DFT results

* TiMoInC (P63mc): LAK volume 15.2 Å³/atom
* InAl5PAs5 (Pmm2, No. 25), under 4 GPa: GFN1-xTB (tight binding) volume 21.1 Å³/atom
* Cd4S2SeTe (R3m, No. 160): HSE06 volume 28.6 Å³/atom
* indium gallium aluminum arsenide (In2GaAlAs4) (P-4m2, No. 115): BEEF-vdW volume 27.0 Å³/atom
* cobalt tin chloride (CoSnCl6) (R-3, No. 148): PBEsol volume 22.1 Å³/atom
* HgZn4SSe4 (R3m, No. 160), +1% biaxial strain parallel to (10-10): HSE06 volume 23.9 Å³/atom
* Gd-Mn-Co compound Gd2MnCo2 (Immm, No. 71): r²SCAN volume 19.1 Å³/atom
* Co6N (P-31m): PBEsol volume 9.8 Å³/atom
* Y6AsPS4 (C2/m, No. 12): PBEsol volume 21.2 Å³/atom
* LiLa2AuO2Te2 (P-4m2), +0.75% biaxial strain in the (001) plane: MS-B86bl volume 21.9 Å³/atom
* Hf-W-Ni compound Hf2WNi (P4/mmm, No. 123): SevenNet-l3i5 (machine-learned potential) volume 17.2 Å³/atom
* rubidium sodium silver selenide (RbNaAg2Se2) (P-3m1, No. 164): PET-OMAD-S (machine-learned potential) volume 24.8 Å³/atom